DFT results

* first transition state in the aqueous cleavage of the Ti-O bond of Ti(OSiH3)2(OH)-OSiH3 (a cluster model of a silicate of Ti) by HCl, 3 further explicit waters, etchant at 1 mol/L, its parts already together, a path on which the metal first binds the new group; at this point: Ti-Cl forms: B3LYP-D4/C-PCM Ti-O distance (bond to the leaving group) 2.208 Å, magnitude of the imaginary frequency 166 cm-1, Ti-Cl distance (forming bond) 3.008 Å, angle between the forming bond and the bond to the leaving group 87 degrees
* second transition state in the aqueous cleavage of the Ti-O bond of TiF3-OSi(OH)3 (a cluster model of a silicate of Ti) by F⁻, 3 further explicit waters, etchant at 1 mol/L, a path on which the metal first binds the new group; at this point: Ti-O breaks: B3LYP-D4/C-PCM (remark: the vibrations don't confirm a saddle) Ti-O distance (bond to the leaving group) 3.626 Å, magnitude of the imaginary frequency 30 cm-1